Simulation summary

a 4-atom Co cluster on α-cristobalite SiO2(101) with 4.9 single silanols per nm², lowest form found, unreacted with the surface / HSE06+D3(BJ)//r²SCAN+rVV10 (remark: the same calculation in r2SCAN+rVV10 missed its lab check; may include a change of the surface itself; rests on an intact structure that is metastable against reacting with the surface; the flat form isn't level) / per-atom dissociation energy of the supported cluster into isolated adatoms: 0.89 eV / average binding energy per atom of the supported cluster, free-atom reference (positive = bound): 1.48 eV / splitting energy into 2-atom + 2-atom adsorbed clusters: 1.12 eV
Fe_4/m-HfO$_{2}$(-111) with 2.3 terminal OH/nm² and 2.3 bridging OH/nm², lowest form found, unreacted with the surface / r²SCAN+rVV10 (remark: this method missed its lab check) / per-atom dissociation energy of the supported cluster into isolated adatoms: 0.73 eV / energy per atom relative to the bulk metal: 2.07 eV / average binding energy per atom of the supported cluster, free-atom reference (positive = bound): 2.82 eV / splitting energy into 2-atom + 2-atom adsorbed clusters: 1.17 eV
2-atom Bi cluster on the bare, p(2×2)-reconstructed Ge(100) surface with buckled dimers, lowest form found, unreacted with the surface / HSE06+D3(BJ)//r²SCAN+rVV10 (remark: the same calculation in r2SCAN+rVV10 missed its lab check; may include a change of the surface itself) / per-atom dissociation energy of the supported cluster into isolated adatoms: 0.65 eV / E$_{detach}$ (one atom to an isolated adatom): 1.30 eV
6-atom Bi cluster on the bare ZrN(100) surface, lowest form found, unreacted with the surface / r²SCAN+rVV10 (remark: this method missed its lab check; the flat form isn't level) / per-atom dissociation energy of the supported cluster into isolated adatoms: -0.06 eV / average binding energy per atom of the supported cluster, free-atom reference (positive = bound): 2.93 eV / splitting energy into 4-atom + 2-atom adsorbed clusters: -0.02 eV / splitting energy into 3-atom + 3-atom adsorbed clusters: 0.11 eV
Pd_6 on O-terminated TiN(111), O filling every site of the next N layer, lowest form found, unreacted with the surface / RPBE (remark: the same calculation in r2SCAN+rVV10 missed its lab check; the program warned about an electronic state; an idealized termination) / per-atom dissociation energy of the supported cluster into isolated adatoms: 0.90 eV / E$_{detach}$ (one atom to an isolated adatom): 1.41 eV / average binding energy per atom of the supported cluster, free-atom reference (positive = bound): 1.75 eV / splitting energy into 4-atom + 2-atom adsorbed clusters: 2.04 eV / splitting energy into 3-atom + 3-atom adsorbed clusters: 2.94 eV
5-atom Pt cluster on the bare NiAl(110) surface, lowest form found, unreacted with the surface / r²SCAN+rVV10 (remark: this method missed its lab check; a larger cell may hold a lower, longer shape; rests on an intact structure that is metastable against reacting with the surface) / per-atom dissociation energy of the supported cluster into isolated adatoms: 0.22 eV / E$_{detach}$ (one atom to an isolated adatom): 0.38 eV / energy per atom relative to the bulk metal: 0.20 eV / average binding energy per atom of the supported cluster, free-atom reference (positive = bound): 5.91 eV / splitting energy into 3-atom + 2-atom adsorbed clusters: 0.43 eV
Ta_3/β-Si$_{3}$N$_{4}$(10-10) with surface NH$_{2}$ and NH densities of 4.5 and 4.5 nm⁻², respectively, lowest form found, unreacted with the surface / rev-vdW-DF2 (remark: the same calculation in r2SCAN+rVV10 missed its lab check; rests on an intact structure that is metastable against reacting with the surface; the flat form isn't level) / per-atom dissociation energy of the supported cluster into isolated adatoms: 2.85 eV / energy per atom relative to the bulk metal: 3.59 eV / average binding energy per atom of the supported cluster, free-atom reference (positive = bound): 4.67 eV
3-atom Zn cluster on the bare MgO(100) surface, lowest form found, unreacted with the surface / r²SCAN+rVV10 (remark: this method missed its lab check) / per-atom dissociation energy of the supported cluster into isolated adatoms: 0.19 eV / E$_{detach}$ (one atom to an isolated adatom): 0.47 eV / energy per atom relative to the bulk metal: 1.20 eV / average binding energy per atom of the supported cluster, free-atom reference (positive = bound): 0.49 eV
Sn_4 cluster on Si(111):H with each top-layer Si atom bonded to one H, lowest form found, unreacted with the surface / PBEsol (remark: the same calculation in r2SCAN+rVV10 missed its lab check; the intact adatom is only metastable; rests on an intact structure that is metastable against reacting with the surface; the flat form isn't level) / per-atom dissociation energy of the supported cluster into isolated adatoms: 1.47 eV / E$_{detach}$ (one atom to an isolated adatom): 2.26 eV
a 2-atom Ta cluster on bare TaC(100), lowest form found, unreacted with the surface / RPBE (remark: the same calculation in r2SCAN+rVV10 missed its lab check; the intact adatom is only metastable) / per-atom dissociation energy of the supported cluster into isolated adatoms: 0.97 eV / E$_{detach}$ (one atom to an isolated adatom): 1.94 eV
a 5-atom Sb cluster on monolayer 1T-SnS2, lowest form found, unreacted with the surface / r²SCAN+rVV10 (remark: this method missed its lab check) / per-atom dissociation energy of the supported cluster into isolated adatoms: 1.55 eV / E$_{detach}$ (one atom to an isolated adatom): 1.36 eV / average binding energy per atom of the supported cluster, free-atom reference (positive = bound): 2.34 eV / splitting energy into 3-atom + 2-atom adsorbed clusters: 2.40 eV
a 6-atom Rh cluster on bare hexagonal La2O3(0001), lowest form found, unreacted with the surface / r²SCAN+rVV10 (remark: this method missed its lab check) / per-atom dissociation energy of the supported cluster into isolated adatoms: 1.47 eV / E$_{detach}$ (one atom to an isolated adatom): 2.21 eV / energy per atom relative to the bulk metal: 1.91 eV / average binding energy per atom of the supported cluster, free-atom reference (positive = bound): 3.88 eV / splitting energy into 4-atom + 2-atom adsorbed clusters: 3.42 eV / splitting energy into 3-atom + 3-atom adsorbed clusters: 3.55 eV
2-atom Re nucleus on a Rh(111) substrate, lowest form found, unreacted with the surface / RPBE (remark: the same calculation in r2SCAN+rVV10 missed its lab check) / per-atom dissociation energy of the supported cluster into isolated adatoms: 0.39 eV / E$_{detach}$ (one atom to an isolated adatom): 0.78 eV / energy per atom relative to the bulk metal: 2.06 eV / average binding energy per atom of the supported cluster, free-atom reference (positive = bound): 4.99 eV
a 6-atom Mn cluster on Ru(0001), with a quarter layer of O in hcp hollows (2×2), lowest form found, unreacted with the surface / PBEsol (remark: the same calculation in r2SCAN+rVV10 missed its lab check; a larger cell may hold a lower, longer shape; rests on an intact structure that is metastable against reacting with the surface) / per-atom dissociation energy of the supported cluster into isolated adatoms: 0.36 eV / E$_{detach}$ (one atom to an isolated adatom): 0.25 eV / average binding energy per atom of the supported cluster, free-atom reference (positive = bound): 3.85 eV / splitting energy into 4-atom + 2-atom adsorbed clusters: 0.12 eV / splitting energy into 3-atom + 3-atom adsorbed clusters: 0.08 eV
a 6-atom Rh cluster on bare wurtzite ZnO(10-10), lowest form found, unreacted with the surface / r²SCAN+rVV10 (remark: this method missed its lab check; the intact adatom is only metastable; rests on an intact structure that is metastable against reacting with the surface) / per-atom dissociation energy of the supported cluster into isolated adatoms: 1.53 eV / E$_{detach}$ (one atom to an isolated adatom): 1.96 eV
a 4-atom Ag cluster on bare CoSi2(111), ending in a Si-Co-Si trilayer, lowest form found, unreacted with the surface / RPBE (remark: the same calculation in r2SCAN+rVV10 missed its lab check) / per-atom dissociation energy of the supported cluster into isolated adatoms: -0.30 eV / E$_{detach}$ (one atom to an isolated adatom): -0.34 eV / energy per atom relative to the bulk metal: -0.06 eV / average binding energy per atom of the supported cluster, free-atom reference (positive = bound): 2.07 eV / splitting energy into 2-atom + 2-atom adsorbed clusters: -0.21 eV
5-atom Ti cluster on the bare (001) surface of tetragonal, β-Mo$_{2}$N-type W$_{2}$N, lowest form found, unreacted with the surface / r²SCAN+rVV10 (remark: this method missed its lab check; the intact adatom is only metastable; a larger cell may hold a lower, longer shape; rests on an intact structure that is metastable against reacting with the surface; the slab's magnetism may be an artefact; the surface is metastable, as it has a lower form) / per-atom dissociation energy of the supported cluster into isolated adatoms: 0.42 eV / E$_{detach}$ (one atom to an isolated adatom): 0.38 eV
Re_2 supported on hydroxylated α-Al$_{2}$O$_{3}$ (0001) with 15.3 bridging OH/nm², lowest form found, unreacted with the surface / r²SCAN+rVV10 (remark: this method missed its lab check) / per-atom dissociation energy of the supported cluster into isolated adatoms: 1.65 eV / E$_{detach}$ (one atom to an isolated adatom): 3.29 eV / energy per atom relative to the bulk metal: 5.53 eV / average binding energy per atom of the supported cluster, free-atom reference (positive = bound): 2.43 eV
a 5-atom Re cluster on Co(0001), lowest form found, unreacted with the surface / RPBE (remark: the same calculation in r2SCAN+rVV10 missed its lab check) / per-atom dissociation energy of the supported cluster into isolated adatoms: 1.48 eV / E$_{detach}$ (one atom to an isolated adatom): 1.62 eV / energy per atom relative to the bulk metal: 1.73 eV / average binding energy per atom of the supported cluster, free-atom reference (positive = bound): 5.31 eV / splitting energy into 3-atom + 2-atom adsorbed clusters: 2.26 eV
adsorbed Nb 2-mer on clean rutile-type TiO$_{2}$(110), lowest form found, unreacted with the surface / r²SCAN+rVV10 (remark: this method missed its lab check; rests on an intact structure that is metastable against reacting with the surface; its magnetic state differs between methods; depends on the slab's thickness) / per-atom dissociation energy of the supported cluster into isolated adatoms: 0.36 eV / E$_{detach}$ (one atom to an isolated adatom): 0.73 eV / energy per atom relative to the bulk metal: 1.67 eV / average binding energy per atom of the supported cluster, free-atom reference (positive = bound): 5.09 eV
a 2-atom Mn cluster on Mo(110), lowest form found, unreacted with the surface / r²SCAN+rVV10 (remark: this method missed its lab check) / per-atom dissociation energy of the supported cluster into isolated adatoms: 0.09 eV / E$_{detach}$ (one atom to an isolated adatom): 0.19 eV / average binding energy per atom of the supported cluster, free-atom reference (positive = bound): 3.41 eV
Ni_3 adsorbed on 4H-SiC(0001) precovered with 1 ML of H (one atop each topmost Si), lowest form found, including any reaction with the surface / rev-vdW-DF2 (remark: the same calculation in r2SCAN+rVV10 missed its lab check; it reacts with the surface, and a lower structure may well be missing) / per-atom dissociation energy of the supported cluster into isolated adatoms: 0.39 eV / energy per atom relative to the bulk metal: 1.46 eV
3-atom Ag cluster on the bare RuO$_{2}$(110) surface, lowest form found, unreacted with the surface / RPBE (remark: the same calculation in r2SCAN+rVV10 missed its lab check; the slab's magnetism may be an artefact) / per-atom dissociation energy of the supported cluster into isolated adatoms: 0.56 eV / E$_{detach}$ (one atom to an isolated adatom): 0.80 eV / energy per atom relative to the bulk metal: 0.46 eV / average binding energy per atom of the supported cluster, free-atom reference (positive = bound): 1.56 eV
a 4-atom Nb cluster on Ta(110), lowest form found, unreacted with the surface / PBEsol (remark: the same calculation in r2SCAN+rVV10 missed its lab check) / per-atom dissociation energy of the supported cluster into isolated adatoms: 0.69 eV / E$_{detach}$ (one atom to an isolated adatom): 1.04 eV / energy per atom relative to the bulk metal: 0.51 eV / splitting energy into 2-atom + 2-atom adsorbed clusters: 1.16 eV
a 5-atom In cluster on bare cubic TaN(100), distorted, lowest form found, unreacted with the surface / RPBE (remark: the same calculation in r2SCAN+rVV10 missed its lab check; a soft, vacancy-free slab, unlike the real crystal) / per-atom dissociation energy of the supported cluster into isolated adatoms: 0.24 eV / E$_{detach}$ (one atom to an isolated adatom): 0.29 eV / average binding energy per atom of the supported cluster, free-atom reference (positive = bound): 1.88 eV / splitting energy into 3-atom + 2-atom adsorbed clusters: 0.17 eV
4-atom Pt cluster on the bare RuAl(110) surface, lowest form found, unreacted with the surface / PBEsol (remark: the same calculation in r2SCAN+rVV10 missed its lab check; a larger cell may hold a lower, longer shape) / per-atom dissociation energy of the supported cluster into isolated adatoms: 0.21 eV / E$_{detach}$ (one atom to an isolated adatom): 0.12 eV / energy per atom relative to the bulk metal: 0.13 eV / splitting energy into 2-atom + 2-atom adsorbed clusters: 0.65 eV
2-atom In cluster on bare W-terminated WC(0001), lowest form found, unreacted with the surface / PBEsol (remark: the same calculation in r2SCAN+rVV10 missed its lab check) / per-atom dissociation energy of the supported cluster into isolated adatoms: 0.24 eV / E$_{detach}$ (one atom to an isolated adatom): 0.48 eV / average binding energy per atom of the supported cluster, free-atom reference (positive = bound): 3.19 eV
adsorbed bismuth cluster of 5 atoms on single-layer MoSe$_{2}$, lowest form found, unreacted with the surface / PBEsol (remark: the same calculation in r2SCAN+rVV10 missed its lab check) / per-atom dissociation energy of the supported cluster into isolated adatoms: 2.02 eV / E$_{detach}$ (one atom to an isolated adatom): 1.54 eV / average binding energy per atom of the supported cluster, free-atom reference (positive = bound): 2.37 eV / splitting energy into 3-atom + 2-atom adsorbed clusters: 2.44 eV
2-atom Mn cluster on the bare GaN(10-10) surface, lowest form found, unreacted with the surface / r²SCAN+rVV10 (remark: this method missed its lab check; the intact adatom is only metastable) / per-atom dissociation energy of the supported cluster into isolated adatoms: 0.08 eV / E$_{detach}$ (one atom to an isolated adatom): 0.16 eV
Fe_4 on monolayer h-BN, lowest form found, unreacted with the surface / rev-vdW-DF2 (remark: the same calculation in r2SCAN+rVV10 missed its lab check) / per-atom dissociation energy of the supported cluster into isolated adatoms: 1.99 eV / E$_{detach}$ (one atom to an isolated adatom): 2.83 eV / energy per atom relative to the bulk metal: 2.75 eV / average binding energy per atom of the supported cluster, free-atom reference (positive = bound): 2.28 eV / splitting energy into 2-atom + 2-atom adsorbed clusters: 2.92 eV
cluster of 4 Pd atoms on a single layer of 1T-PtSe$_{2}$, lowest form found, unreacted with the surface / r²SCAN+rVV10 (remark: this method missed its lab check) / per-atom dissociation energy of the supported cluster into isolated adatoms: 0.31 eV / average binding energy per atom of the supported cluster, free-atom reference (positive = bound): 3.03 eV
a 6-atom Zn cluster on bare β-Mo2N(001), lowest form found, unreacted with the surface / PBEsol (remark: the same calculation in r2SCAN+rVV10 missed its lab check) / per-atom dissociation energy of the supported cluster into isolated adatoms: 0.09 eV / E$_{detach}$ (one atom to an isolated adatom): -0.09 eV / energy per atom relative to the bulk metal: -0.28 eV / average binding energy per atom of the supported cluster, free-atom reference (positive = bound): 1.87 eV / splitting energy into 4-atom + 2-atom adsorbed clusters: 0.81 eV / splitting energy into 3-atom + 3-atom adsorbed clusters: 0.77 eV